| crystal | space group | system | method | remark | result |
|---|---|---|---|---|---|
| GeSi3 | Cmcm | - | PET-OMAD-S (machine-learned potential) | - | bulk modulus 82 GPa |
| MgIrPtZn | F-43m | - | PBEsol+SOC | - | calculated band gap 0.0 eV |
| LiY2AuO2Te2 | P-4m2, #115 | uniaxial [100] strain of +2.4% | HSE06 hybrid DFT | without LO-TO splitting | top optical phonon 470 cm⁻¹ |
| intermetallic Ni2AgCuIn2 | P3m1, #156 | under biaxial strain of -3% in the (11-20) plane | HSEsol | doubtful | energy relative to the unstrained cell 18.18 meV/atom |
| intermetallic Ni3Zn | Pm-3m, #221 | - | HSE06 hybrid DFT | - | lowest optical phonon at the zone centre (negative if imaginary) 182.1 cm⁻¹ |
| ZrCoGe | P4/nmm | - | DFT (PBEsol) | - | bulk modulus 166 GPa |
| Si3Ge2C | Imm2 | - | r2SCAN meta-GGA | - | density 3.947 g/cm³; mean distance to the nearest neighbour 2.078 Å; lattice constant a 3.609 Å; lattice constant b 10.93 Å; lattice constant c 5.154 Å; mean distance from Si to its nearest neighbour 1.959 Å |
| intermetallic NiRh2Ga3 | P4/mmm, #123 | - | HSE06 hybrid DFT | without LO-TO splitting | top optical phonon 253 cm⁻¹ |